DFT results

We ran r2SCAN on an In atom (neighbours O at 2.11, 2.16, 2.16, 2.18 and 2.27 Å; nearest metal Zn at 3.05 Å; 2.26 Å from the defect) at an O vacancy (charge +1; the missing O was bonded to 3 In and 1 Ga; nearest metals In at 2.1 Å, In at 2.3 Å, Ga at 2.3 Å, In at 2.5 Å and Ga at 3.4 Å) in InGaZnO4 in the amorphous phase (remark: a learned potential made the glass; it may ionize in a larger cell; this form is never the stable one in HSE06) and found that its net s spin on the atom (in its PAW sphere) is 0.026 electrons, its net p spin on the atom (in its PAW sphere) is 0.010 electrons and its net d spin on the atom (in its PAW sphere) is 0.003 electrons.
We ran r2SCAN on an O atom (neighbours Ga at 1.87 Å (which has 3 O), Zn at 1.91 Å (4 O), Zn at 1.98 Å (4 O), In at 2.44 Å (6 O); 3.86 Å from the defect) at an O vacancy (charge +1; the missing O was bonded to 1 In and 2 Ga; nearest metals In at 2.1 Å, Ga at 2.2 Å, Ga at 2.4 Å, Ga at 3.2 Å and In at 3.8 Å) in amorphous In-Ga-Zn-O (In:Ga:Zn = 3:2:1) (remark: a learned potential made the glass; this form is never the stable one in HSE06) and found that its net s spin on the atom (in its PAW sphere) is 0.004 electrons and its net p spin on the atom (in its PAW sphere) is 0.043 electrons.
We ran LAK on r2SCAN geometries on an O atom (neighbours Ga at 1.80 Å (which has 4 O), Ga at 1.83 Å (4 O), In at 2.32 Å (4 O); 2.3 Å from the defect) at an O vacancy (charge +1; the missing O was bonded to 1 In and 2 Ga; nearest metals In at 1.2 Å, Ga at 2.6 Å, Ga at 3.1 Å, Ga at 3.3 Å and Zn at 3.4 Å) in amorphous In-Ga-Zn-O (In:Ga:Zn = 1:4:1) (remark: a learned potential made the glass; this form is never the stable one in HSE06) and found that its net s spin on the atom (in its PAW sphere) is 0.008 electrons and its net p spin on the atom (in its PAW sphere) is 0.054 electrons.
When a Zn atom (neighbours O at 1.85, 1.91 and 2.02 Å; H at 1.76 Å; nearest metal Zn at 2.85 Å; 1.76 Å from the defect) at interstitial H (charge 0; as H on metal; nearest metals Zn at 1.8 Å, Zn at 1.8 Å, Ga at 2.4 Å, Ga at 2.7 Å and Zn at 3.0 Å) in amorphous In-Ga-Zn-O (In:Ga:Zn = 1:3:6) is calculated with LAK on r2SCAN geometries (remark: a learned potential made the glass; the structure isn't a minimum in HSE06; this form is never the stable one in HSE06), the net s spin on the atom (in its PAW sphere) is -0.011 electrons, the net p spin on the atom (in its PAW sphere) is 0.013 electrons and the net d spin on the atom (in its PAW sphere) is 0.058 electrons.
We ran LAK on r2SCAN geometries on a Ga atom (neighbours O at 1.88, 1.92, 2.00, 2.01 and 2.02 Å; nearest metal Ga at 2.85 Å; 4.24 Å from the defect) at an O vacancy (charge +1; the missing O was bonded to 3 Ga; nearest metals Ga at 1.6 Å, Ga at 2.7 Å, Ga at 2.8 Å, Ga at 3.1 Å and Ga at 3.4 Å) in amorphous ternary oxide containing gallium and zinc in a mole ratio of 5 to 1 (remark: a learned potential made the glass; this form is never the stable one in HSE06) and found that its net s spin on the atom (in its PAW sphere) is 0.004 electrons, its net p spin on the atom (in its PAW sphere) is 0.003 electrons and its net d spin on the atom (in its PAW sphere) is 0.001 electrons.
We ran LAK on r2SCAN geometries on an O atom (neighbours Ga at 1.93 Å (which has 3 O), Zn at 1.99 Å (4 O), Zn at 2.00 Å (4 O), Zn at 2.08 Å (3 O); 2.46 Å from the defect) at an O vacancy holding one H (charge 0; as H on metal; the missing O was bonded to 1 Ga and 3 Zn; nearest metals Zn at 1.7 Å, Zn at 1.9 Å, Zn at 2.3 Å, Ga at 2.7 Å and Zn at 3.3 Å) in amorphous ternary oxide containing gallium and zinc in a mole ratio of 1 to 2 (remark: a learned potential made the glass; this form is never the stable one in HSE06) and found that its net s spin on the atom (in its PAW sphere) is 0.008 electrons and its net p spin on the atom (in its PAW sphere) is 0.059 electrons.
When a Ga atom (neighbours O at 1.82, 1.84, 1.88 and 1.89 Å; nearest metal Zn at 3.06 Å; 4.66 Å from the defect) at an O vacancy (charge +1; the missing O was bonded to 2 Ga and 2 Zn; nearest metals Ga at 1.8 Å, Ga at 2.0 Å, Zn at 2.5 Å, Zn at 2.5 Å and Zn at 2.8 Å) in amorphous ternary oxide containing gallium and zinc in a mole ratio of 2 to 1 is calculated with LAK on r2SCAN geometries (remark: a learned potential made the glass; this form is never the stable one in HSE06), the net s spin on the atom (in its PAW sphere) is 0.001 electrons, the net p spin on the atom (in its PAW sphere) is 0.001 electrons and the net d spin on the atom (in its PAW sphere) is 0.000 electrons.
When an O atom (neighbours Zn at 1.97 Å (which has 3 O), Zn at 2.03 Å (4 O), In at 2.17 Å (5 O), In at 2.43 Å (4 O); 3.01 Å from the defect) at an O vacancy (charge +1; the missing O was bonded to 1 In and 2 Zn; nearest metals Zn at 1.9 Å, In at 2.0 Å, Zn at 2.4 Å, Zn at 2.8 Å and In at 3.4 Å) in amorphous In-Ga-Zn-O (In:Ga:Zn = 1:1:2) is calculated with LAK on r2SCAN geometries (remark: a learned potential made the glass; this form is never the stable one in HSE06), the net s spin on the atom (in its PAW sphere) is 0.008 electrons and the net p spin on the atom (in its PAW sphere) is 0.066 electrons.
When an O atom (neighbours Ga at 1.82 Å (which has 3 O), In at 2.15 Å (5 O), In at 2.24 Å (6 O), In at 2.37 Å (6 O); 4.18 Å from the defect) at an O vacancy holding one H (charge 0; as H on metal; the missing O was bonded to 3 In and 1 Ga; nearest metals In at 2.1 Å, In at 2.4 Å, Ga at 2.6 Å, In at 3.0 Å and In at 3.0 Å) in amorphous In-Ga-Zn-O (In:Ga:Zn = 4:1:1) is calculated with LAK on r2SCAN geometries (remark: a learned potential made the glass; this form is never the stable one in HSE06), the net s spin on the atom (in its PAW sphere) is 0.004 electrons and the net p spin on the atom (in its PAW sphere) is 0.055 electrons.
We ran HSE06 on r2SCAN geometries on a Zn atom (neighbours O at 1.87, 1.93 and 2.01 Å; nearest metal Zn at 3.00 Å; 2.25 Å from the defect) at an O vacancy (charge +1; the missing O was bonded to 1 In, 1 Ga and 2 Zn; nearest metals Ga at 2.0 Å, Zn at 2.1 Å, Zn at 2.3 Å, In at 2.6 Å and Ga at 3.3 Å) in amorphous In-Ga-Zn-O (In:Ga:Zn = 3:1:2) (remark: a learned potential made the glass; this form is never the stable one in HSE06) and found that its net s spin on the atom (in its PAW sphere) is 0.008 electrons, its net p spin on the atom (in its PAW sphere) is 0.018 electrons and its net d spin on the atom (in its PAW sphere) is 0.010 electrons.
We ran r2SCAN on a Zn atom (neighbours O at 1.94, 1.99 and 2.01 Å; H at 1.70 Å; nearest metal Zn at 2.90 Å; 1.7 Å from the defect) at interstitial H (charge 0; as H on metal; nearest metals Zn at 1.7 Å, Zn at 1.7 Å, Zn at 2.6 Å, Zn at 2.8 Å and Zn at 3.1 Å) in amorphous In-Ga-Zn-O (In:Ga:Zn = 2:1:3) (remark: a learned potential made the glass; this form is never the stable one in HSE06) and found that its net s spin on the atom (in its PAW sphere) is -0.007 electrons, its net p spin on the atom (in its PAW sphere) is 0.011 electrons and its net d spin on the atom (in its PAW sphere) is 0.043 electrons.
When an In atom (neighbours O at 2.10, 2.11, 2.28 and 2.29 Å; nearest metal Ga at 3.21 Å; 2.12 Å from the defect) with the most spin in its sphere at an O vacancy (charge +1; the missing O was bonded to 4 In; nearest metals In at 2.1 Å, In at 2.2 Å, In at 2.6 Å, In at 2.6 Å and In at 3.7 Å) in amorphous In-Ga-Zn-O (In:Ga:Zn = 3:1:1) is calculated with HSE06 on r2SCAN geometries (remark: a learned potential made the glass; it may ionize in a larger cell; this form is never the stable one in HSE06), the net s spin on the atom (in its PAW sphere) is 0.086 electrons, the net p spin on the atom (in its PAW sphere) is 0.042 electrons and the net d spin on the atom (in its PAW sphere) is 0.010 electrons.
When a Zn atom (neighbours O at 1.95, 1.97, 1.99 and 2.10 Å; nearest metal Zn at 3.11 Å; 4.13 Å from the defect) at interstitial H (charge 0; as H on metal; nearest metals Zn at 1.8 Å, Ga at 2.4 Å, Ga at 2.6 Å, Ga at 3.1 Å and Ga at 3.3 Å) in amorphous In-Ga-Zn oxide (In:Ga:Zn = 1:3:2) is calculated with LAK on r2SCAN geometries (remark: a learned potential made the glass; this form is never the stable one in HSE06), the net s spin on the atom (in its PAW sphere) is 0.000 electrons, the net p spin on the atom (in its PAW sphere) is 0.001 electrons and the net d spin on the atom (in its PAW sphere) is 0.006 electrons.
When an In atom (neighbours O at 2.13, 2.14, 2.23, 2.23, 2.25 and 2.43 Å; nearest metal Zn at 3.29 Å; 3.11 Å from the defect) at interstitial H (charge 0; as H on metal; nearest metals Ga at 1.8 Å, Zn at 2.6 Å, Zn at 2.7 Å, Ga at 2.7 Å and In at 3.1 Å) in amorphous In-Ga-Zn-O (In:Ga:Zn = 5:1:6) is calculated with r2SCAN (remark: a learned potential made the glass; this form is never the stable one in HSE06), the net s spin on the atom (in its PAW sphere) is -0.002 electrons, the net p spin on the atom (in its PAW sphere) is -0.002 electrons and the net d spin on the atom (in its PAW sphere) is 0.000 electrons.
We ran LAK on r2SCAN geometries on an O atom (neighbours Ga at 1.93 Å (which has 6 O), Ga at 1.95 Å (5 O), Ga at 1.96 Å (5 O), Ga at 2.04 Å (4 O); 4.39 Å from the defect) at an O vacancy holding one H (charge 0; as H on metal; the missing O was bonded to 3 Ga; nearest metals Ga at 1.8 Å, Ga at 2.0 Å, Ga at 2.6 Å, Ga at 2.7 Å and Ga at 3.0 Å) in Ga2O3 in the amorphous phase (remark: a learned potential made the glass; it may ionize in a larger cell; this form is never the stable one in HSE06) and found that its net s spin on the atom (in its PAW sphere) is 0.008 electrons and its net p spin on the atom (in its PAW sphere) is 0.036 electrons.
When a Zn atom (neighbours O at 1.93, 2.01, 2.03 and 2.07 Å; H at 2.02 Å; nearest metal Zn at 2.86 Å; 2.02 Å from the defect) at interstitial H (charge 0; as H on metal; nearest metals Zn at 1.7 Å, Zn at 2.0 Å, Zn at 2.0 Å, Zn at 2.7 Å and Zn at 3.1 Å) in amorphous ternary oxide containing indium and zinc in a mole ratio of 1 to 3 is calculated with r2SCAN (remark: a learned potential made the glass; the structure isn't a minimum in HSE06; this form is never the stable one in HSE06), the net s spin on the atom (in its PAW sphere) is -0.005 electrons, the net p spin on the atom (in its PAW sphere) is -0.003 electrons and the net d spin on the atom (in its PAW sphere) is 0.018 electrons.
When an H atom (neighbours Zn at 1.71 Å (which has 3 O), Zn at 1.77 Å (4 O); nearest O at 2.44 and 2.63 Å) with the most spin in its sphere at an O vacancy holding two H (charge +1; as two H on metals; the missing O was bonded to 2 In and 1 Zn; nearest metals Zn at 1.8 Å, In at 2.1 Å, In at 2.2 Å, In at 3.2 Å and In at 3.4 Å) in amorphous ternary oxide containing indium and zinc in a mole ratio of 1 to 1 is calculated with HSE06 on r2SCAN geometries (remark: a learned potential made the glass; the structure isn't a minimum in HSE06; this form is never the stable one in HSE06), the net s spin on the atom (in its PAW sphere) is 0.183 electrons.